Crystal, Symmetry, System, Method, Remark, Result
CuAu-ordered Ga0.5Al0.5As, -, "Li dopant on an Al site, atomically ordered alloy", DD-RSH-CAM, may be too deep, transition level above valence band (0/-1) 0.24 eV; transition level below conduction band (0/-1) 1.79 eV; transition level above valence band (-1/-2) 0.59 eV; transition level below conduction band (-1/-2) 1.44 eV
gaseous triethylaluminium (AlEt3), -, "Al atom (bonded to 3 C), isolated gas-phase molecule", HSE06 ΔSCF on r2SCAN+rVV10 geometries, "its lab check passed, but lacked some of these elements", core-level Al 2p3/2 binding-energy shift (relative to Al bonded to 3 Cl in gaseous AlCl3) -3.76 eV
"TaN-capped fcc Rh(100) with a thin, melt-quenched cap", -, "layer coverage 43 nm⁻², mean over 2 configurations, surface supercell area 116 Å²", r²SCAN, a learned potential made the layer, mean Rh-Ta bond length between added atoms and the substrate 2.80 Å
gas-phase dissociative electron attachment e⁻ + Si(NMe2)3(OMe) → Si(NMe2)3⁻ + OCH3, -, -, PBE0-D3(BJ)//ωB97X-D3(BJ), not checked against measurements, thermochemical threshold energy at 0 K 3.97 eV
ordered Hf0.5Zr0.5O2, "P2_1, monoclinic", "Al dopant on a Zr site, atomically ordered alloy", r2SCAN with HSE06 band edges, this method missed its lab check on levels, zero phonon line (electron capture at charge 0) 4.61 eV; relaxation energy (electron capture at charge 0) 1.29 eV; mean phonon energy (electron capture at charge 0) 54 meV; lower bound on the Huang Rhys factor (electron capture at charge 0) 23.8; classical barrier to nonradiative capture (electron capture at charge 0) 2.14 eV; emission width at 300 K (electron capture at charge 0) 0.70 eV
"fluorinated (111) surface of bixbyite In2O3 with 3.4 bridging F atoms per nm², following adsorption of 1.1 HF per nm²", -, "reaction HF(g) → HF(surface, split or whole), surface area of 1.78 nm² per cell", rev-vdW-DF2//r2SCAN+rVV10, "not checked against measurements; a rebuilt layer, which a real surface needn't reach", mean reaction energy (from zero up to this coverage) -0.99 eV; mean reaction energy (from 0.6 per nm² up to this coverage) -0.92 eV
Al2Ca, "Fd-3m, cubic", N interstitial, RPBE + defect scattering theory, not checked against measurements, residual resistivity in the dilute limit 15.2 μΩ cm per at.%
"Mo/o-Hf0.5Zr0.5O2/Mo stack in short circuit ((001)-oriented Pca2_1 film, (110)-oriented metal)", -, "8 cation planes thick, ordered alloy, bcc Mo strained to fit the film, abrupt single-domain model, polarization counted from cubic fluorite, planes counted from the interface that the polarization points away from", r2SCAN+rVV10, not checked against measurements, density of states at the Fermi level in cation plane 7 0.0085 per eV per cation; density of states at the Fermi level in cation plane 8 0.17 per eV per cation
otherwise H-covered Si(001)-2×1 with rebonded SB steps, -, "reaction Si2H6(g) → SiH3* + SiH3* (dissociative adsorption) at the two atoms of the upper terrace's last dimer (bare Si and bare Si), 4.73 nm² cell", transition-state theory on rev-vdW-DF2//r2SCAN+rVV10, r2SCAN+rVV10 missed its lab check on barriers, "log10 of the rate constant of crossing the barrier in s⁻¹ (from the adsorbed state, 800 °C) 10.2"
gaseous YCl3(PMe3), -, -, PBE0-D3(BJ), -, Y-Cl distance (centre to ligand) 2.464 Å; Y-P distance (centre to ligand) 2.827 Å; intrinsic atomic orbital charge on the central Y 1.09 e; Bader charge on the central Y 2.08 e
the reaction CNH* → CN* + H* on Si-terminated NiSi2(111), -, -, harmonic transition-state theory on RPBE//rev-vdW-DF2, -, "log10 of the forward rate constant in s⁻¹ (200 °C) 10.0; log10 of the forward rate constant in s⁻¹ (300 °C) 10.7; log10 of the forward rate constant in s⁻¹ (400 °C) 11.2; log10 of the backward rate constant in s⁻¹ (300 °C, per site at unit coverages) 2.9"
[Ta(H2PO2)(OH)4(H2O)](aq), -, "octahedral, singlet, ligand bound by 1 O; ligand, in any protonation state: hypophosphite", ωB97M-V/SMD//B3LYP-D4 with no outer waters, -, HOMO energy -10.602 eV; LUMO energy (may be a diffuse state) 0.762 eV; continuum solvation energy -111.4 kJ/mol; dipole moment 3.21 D
cyclo[C(CCH3)CCHCHCH]_ads → cyclo[C(CCH2)CCHCHCH]_ads + H_ads at the Ni/Si-terminated NiSi(111) surface, -, -, harmonic transition-state theory on r2SCAN+rVV10//rev-vdW-DF2, the same calculation in rev-vdW-DF2 missed its lab check on barriers, "log10 of the forward rate constant in s⁻¹ (200 °C) 3.8; log10 of the forward rate constant in s⁻¹ (300 °C) 5.2; log10 of the forward rate constant in s⁻¹ (400 °C) 6.2; log10 of the backward rate constant in s⁻¹ (300 °C, per site at unit coverages) 1.6"
CF2 adsorption on fluorinated rutile-phase TiO2(110) (5.2 F_t and 5.2 F_br per nm²), -, "coverage 0.87 per nm², reacted: CF4 (with F2 from the surface, unbound)", r2SCAN+rVV10, "not checked against measurements; electrons probably enter the slab's conduction band, so it's sensitive to the cell and method; depends on the slab's thickness; the surface is metastable, as it has a lower form; other products may be lower", reactive adsorption energy from the gas (negative if exothermic) -1.54 eV
amorphous In-Ga-Zn oxide (In:Ga:Zn = 10:1:1), -, "6 Zn atoms, defect-free, quenched sample 1", r²SCAN, such values missed their lab check; a learned potential made the glass, mean size of the quadrupole coupling C_Q of ⁶⁷Zn (over all) 26.0 MHz; mean size of the quadrupole coupling C_Q of ⁶⁷Zn (over the 4 bonded to 4 O) 29.2 MHz
NH3 on OH-terminated hexagonal La2O3(0001) with 10.0 OH per square nanometre, -, "molecular adsorption, coverage 0.83 nm⁻²", r2SCAN+rVV10, "one of several forms of this termination; the surface is metastable, as it has a lower form; a bond of the surface opens", "shortest bond from adsorbate N to surface La 2.77 Å; shortest hydrogen bond (N-H···O, from the adsorbate's H to the acceptor) 1.87 Å; largest change in N-H bond length on adsorption 0.016 Å"
α-AlF3, "R-3c, rhombohedral", "H dopant on a F site, chemical potentials referenced to the elemental phases", rev-vdW-DF2 with HSE06 band edges, not checked against measurements, formation energy with Fermi level in mid gap 4.96 eV; most stable charge with Fermi level in mid gap 0.00 e
6-cation-layer free-standing (001) slab of C2/m θ-Al2O3, -, "hkl for a 11.8 × 2.9 × 5.6 Å cell, 2×1 in-plane cell, +5 H2O per face per 34 Å²", one-shot HSE06 on r2SCAN+rVV10 orbitals and geometries, not checked against measurements; some molecules are loosely bound and turn easily; sensitive to the arrangement of H; the k-mesh can miss a band edge, "electron affinity (from the bulk band edge, mean of both faces) 0.70 eV"
surface reaction Mo(cyclo[C(CHCH3)CHCHCHCH])_ads → Mo_ads + cyclo[C(CHCH3)CHCHCHCH]_ads on Mo(110), -, -, harmonic transition-state theory on RPBE//rev-vdW-DF2, "the barrier may be far too high, as the path may not begin at the reactant's lowest pose", "log10 of the forward rate constant in s⁻¹ (200 °C) 11.2; log10 of the forward rate constant in s⁻¹ (300 °C) 11.5; log10 of the forward rate constant in s⁻¹ (400 °C) 11.8; log10 of the backward rate constant in s⁻¹ (300 °C, per site at unit coverages) 9.5"
"excess K atom dissolved in methylated organosilicate (SiCOH), one –CH3 per Si", -, "in charge state +1, EF = (E_VBM + E_CBM)/2, averaged over the most favourable site per cell", DD-PBE0 on r2SCAN geometries, not checked against measurements; the glass is a bond-switching model, solution energy (against a free K atom) -2.57 eV
polar orthorhombic HfO2, "Pca2_1, orthorhombic", "C dopant on an O site, charge -1, spin 1/2, on the O site with 4 Hf at a mean 2.18 Å, about C1 symmetry, nucleus: O with 4 Hf at 2.14 to 2.25 Å, 2.52 Å from the atom with the most spin", DD-PBE0 on HSE06 geometries, the electron may be partly the host's own, isotropic ¹⁷O hyperfine coupling a -28.7 MHz; axial ¹⁷O hyperfine coupling b (A∥ = a + 2b) -9.81 MHz; quadrupole coupling eQVzz/h of ¹⁷O 1.05 MHz; net spin on the atom (in its Voronoi cell) 0.064 electrons
"aqueous conversion of [Ca(NO3)(H2O)6]⁺ (distorted dodecahedral, singlet, ligand bound by 2 O) to [Ca(NO3)(H2O)7]⁺ (dodecahedral, singlet, ligand bound by 1 O)", -, "balanced by liquid water; ligand, in any protonation state: nitrate", ωB97M-V/SMD//B3LYP-D4 with no outer waters, not checked against measurements, standard Gibbs energy change at 25 °C 9.4 kJ/mol
PSG with a cation fraction P/(P + Si) of 1/9 (model Si32P4O74), -, "reaction P-O + NH3 → P-NH2 + H-O of one molecule with one P-O bond, unreacted molecule beside a typical bond of length 1.55 Å, where the P under attack has 4 O neighbors and the departing O has 1 P and 1 Si, at 147° to the bond", r2SCAN+rVV10, the glass is a bond-switching model, distance from the attacked P to the leaving O 1.55 Å; distance from the attacked P to the molecule's N 4.30 Å; distance from the molecule's N to the transferred H 1.02 Å; distance from the leaving O to the transferred H 3.56 Å
SiO2/Al0.25Ga0.75N system (polar Al0.25Ga0.75N orientations), -, "N atom (bonded to 1 H at 1.02 Å, 2 Al at 1.90 Å and 1 Ga at 1.95 Å; 0.9 Å into the Al0.25Ga0.75N from the interface at the N face (000-1) of Al0.25Ga0.75N) in a stack", HSE06, one small model of the interface, intrinsic-atomic-orbital (IAO) charge of N (ground state) -0.94 e